DFT results

orthorhombic cesium lead iodide dibromide (CsPbIBr2) (space group Pmn21) was studied in HSE, where its formation energy equals -1.37 eV/atom.

Within HSE, the (110) surface plane of monoclinic WHfBaN4 (space group P21/m) (7.9 Å thick film) is found to have an ionization potential (IP) of 4.34 eV.

Within HSE, the (100) surface plane of orthorhombic LaO2 (space group Immm) (11.1 Å thick film) is found to have an ionization potential (IP) of 4.39 eV.

Within GGA-PBEsol, monoclinic Ag2BaSiS2Te2 (space group C2) is found to have a formation energy of -0.69 eV/atom.

Within GGA-PBEsol, a neutral Ga interstitial (Ga_i) in trigonal Ga6Au3Sr2 (space group P31m) (supercell size: 33 atoms) is found to have a density of states within about 0.4 eV of the Fermi energy of 0.398 states/eV per atom.

The neutral P vacancy (VP) (next to 4 In) in orthorhombic GaIn3P3As (space group Amm2) (32 atoms per supercell, pure elements as reference) was studied in r²SCAN, where its E_f equals 2.59 eV.

Within GGA-PBEsol, monoclinic ZnSbTe2Cl (space group C2/m) (remark: doubtful) is found to have a CBM effective mass of 0.24 m_e.

Within GGA-PBEsol, TiMoN (space group P4/nmm) is found to have a density of states within about 0.4 eV of the Fermi energy of 0.572 states/eV per atom.

Within BEEF-vdW, Sb-site As (AsSb) in rhombohedral Pd4Mg3Sb (space group R-3m) (sublattice concentration 1/4) (remark: doubtful: it includes the strain energy of another functional's geometry) is found to have a ΔE_sub of 0.42 eV.

A neutral H interstitial in Mg14NbCu (space group P-6m2) (48-atom cell, from the pure elements) was studied in r²SCAN, where its E_f equals -0.33 eV.

Within r²SCAN, P-site Te (TeP) (site 4 of 6) in triclinic RuP3 (space group P-1) (sublattice concentration 1/36) is found to have a length of lattice vector a of 5.925 Å, a b of 5.983 Å, a lattice constant c of 8.166 Å, a mean dopant–neighbour distance over the 4 closest atoms of 2.460 Å and an atomic volume change ΔΩ/Ω0 of 1.880 %.

A slab model of the (110) surface of Zn2CuTa (around 8 Å in thickness) was studied in r²SCAN, where its density of states within about 0.2 eV of the Fermi energy equals 0.396 states/eV per atom.

The (10-10) surface of YScSe2 (space group P-3m1) (9.9 Å film) was studied in PET-OMat-S (machine-learned potential), where its surface energy equals 0.66 J/m^2.

Se-site Br (BrSe) in tetragonal SnCd2Se4 (space group I-42m) (sublattice concentration 1/20) was studied in r²SCAN, where its cell spin magnetic moment equals 1 Bohr magnetons and its highest spin moment of any atom equals 0.205 Bohr magnetons.

The (100) surface of NpCu2Ge2 (space group I4/mmm) (6.0 Å film) was studied in LDA, where its net magnetic moment μ equals 0.87 μB per atom.

Within r2SCAN+rVV10, vanadium-site Pd (Pd_V) in zircon lutetium vanadate (sublattice concentration 1/6) is found to have a ΔE_sub of 11.24 eV.

The (100) surface plane of tetragonal Cr8V (space group I4/mmm) (4.2 Å thick film) was studied in r²SCAN (remark: doubtful: the cells may be in different spin or electronic states, so their differences needn't come from the stated change), where its average distance from each atom to its closest neighbor equals 2.588 Å, its film thickness t from the outermost nuclear positions equals 3.335 Å and its shortest interatomic contact equals 2.573 Å.

The (110) surface of Nb2Ti3C5 (space group C2/m) (8.7 Å film) was studied in r²SCAN, where its density of states within about 0.2 eV of the Fermi energy equals 0.312 states/eV per atom.

The neutral Cs vacancy (VCs) in cubic CsB3H3 (space group Fm-3m) (supercell size: 28 atoms) was studied in r2SCAN+D3(BJ), where its cell spin magnetic moment equals 1 Bohr magnetons and its highest spin moment of any atom equals 0.090 Bohr magnetons.

The (10-10) surface plane of trigonal CoLa2Ba (space group P-3m1) (10.5 Å thick film) was studied in TASK, where its work function Φ equals 1.78 eV.

Within HSE, the (10-10) surface of Sc6ZnBi2 (space group P-62m) (13.5 Å film) is found to have a work function Φ of 3.34 eV.

Within r²SCAN, tetragonal Al2FeVMn2Ti2 (space group P-4m2) (remark: doubtful) is found to have a net magnetic moment μ of 0.99 μB per atom.

Within r2SCAN-L, Si-site Al (AlSi) (4-fold site) in tetragonal ZnIr4Ca2Si3 (space group P-4m2) (sublattice concentration 1/9) is found to have a density of states within about 0.4 eV of the Fermi energy of 0.330 states/eV per atom.

Within r²SCAN, PdAl5 (space group I4/mcm) is found to have a density of states within about 0.4 eV of the Fermi energy of 0.250 states/eV per atom.